{"compound": "Al substituting for W at the tetragonal WSi₂(110)/Ti-terminated TiN(111) coincidence interface", "system": "W-site substitutional solute 3.4 Å off the interface plane, 1 solute per 0.71 nm², 4:9 surface-cell ratio, 0.2° in-plane rotation, TiN under 1.2% and 0.4% strain", "method": "DFT-r2SCAN", "remark": "not checked against measurements; an idealized interface, with no sites tried inside the TiN", "E_seg vs. substitutional solute in bulk WSi₂ (E_seg < 0: segregation favored) [eV]": -0.58}
{"compound": "Mg-for-Si substitution at the (114)[11̄0] symmetric tilt grain boundary in WSi₂ with the C11b structure", "system": "solute swapped for a Si atom 1.7 Å from the plane of the boundary, one per 0.82 nm² of boundary area", "method": "DFT-r2SCAN", "remark": "not checked against measurements", "E_seg vs. substitutional solute in bulk WSi₂ (E_seg < 0: segregation favored) [eV]": 0.16}